- tetragonal Zn4SnSiO8 (#82), point defect Li_Zn, 1-in-8 replacement: MACE-MPA-0+D3(BJ) (machine-learned potential) substitution energy -0.25 eV